Formula & System & Method & Remark & C_Q (e²qQ/h) of ¹⁷O [MHz] & Electric field gradient asymmetry parameter \\
\hline
a-InGaZnO$_4$ (low density, 5.24 g/cc) & O atom (bonded to 2 In, 1 Ga and 1 Zn at 1.87 to 2.18 Å), undefected host, quenched structure no. 4 & r²SCAN & such values missed their lab check; a learned potential made the glass; the sign means little, as η is near 1 & 1.98 & 0.96 \\